First-principles data

At the HSE06 level, zinc tantalate(100) surface (P4_2/mnm, tetragonal) (film 9.5 angstroms in thickness) shows a theoretical minimum direct band gap of 5.091 eV. Experimentally, bulk ZnTa2O6 (Pbcn) has a band gap of 4.36 eV. According to r2SCAN, sodium aluminum iodide(100) surface (I-4, tetragonal) (film 17.8 angstroms in thickness) has a theoretical minimum direct band gap of 4.424 eV. According to r2SCAN+D3(BJ)-ATM, a free-standing 2D crystal of InGa2TeSe2 (Cm, monoclinic) (thickness of 2 layers) has a theoretical minimum direct band gap of 1.429 eV. According to optB86b-vdW, Mg5STe4 (I-4m2, tetragonal) has a theoretical minimum direct band gap of 2.200 eV. According to HSEsol, In4GaP5(100) surface (I-4m2, tetragonal) (film 4.1 angstroms in thickness) has a theoretical minimum direct band gap of 2.177 eV. Experimentally, bulk Ga0.2In0.8P (alloy, F-43m) has a band gap of 1.54 eV (single crystal, 300 K, direct, absorption). According to r2SCAN+D4, a sheet of InGaS2 (P63mc) (1 layer) has a theoretical minimum direct band gap of 2.530 eV. According to HSE06+D3, a free-standing 2D crystal of niobium trisulphide-I (P-1, triclinic) (1 monolayer) has a theoretical minimum direct band gap of 1.633 eV. As measured, bulk NbS3 (type II, P21/m) has a band gap of 0.38 eV (Peierls (CDW) gap 2Δ, below the Peierls transition, resistivity). At the HSE06 level, RbScO2(110) surface (I-42d, tetragonal) (film 8.4 angstroms in thickness) shows a theoretical minimum direct band gap of 3.884 eV.